Formula & Space group & Case & Theory & Result \\
\hline
tetragonal Sn2Ba & I41/amd, no. 141 & 119Sn Mössbauer resonance & DFT-r2SCAN & Sn Mössbauer shift δ (w.r.t. CaSnO3 or SnO2) 2.19 mm/s; electric quadrupole splitting at the tin nucleus 1.42 mm/s; Sn-site Vzz -15.8 ×10²¹ V/m²; asymmetry parameter of the electric field gradient at Sn 0.72 \\
tetragonal PbPt5Si & P4/mmm, no. 123 & - & DFT-r2SCAN & g(EF) 0.16 per eV per atom \\
LiCr(CO3)(SO4) & P21 & - & r²SCAN+U shifted to the HSE06 gap & real part of the refractive index for E ∥ b at 589 nm 1.55; n (λ = 589 nm, E nearly ⊥ bc) 1.58; n at 589 nm along the indicatrix axis 7° from the crystallographic c axis 1.69 \\
rhombohedral Pt8Sc3Ca & R3m, no. 160 & - & DFT-r2SCAN & formation energy from the elements -1.00 eV/atom \\